First-principles data

Task: estimate the DFT-HSE06 result for In2B2N3As (Pmm2).
Answer: ΔHf 0.15 eV atom⁻¹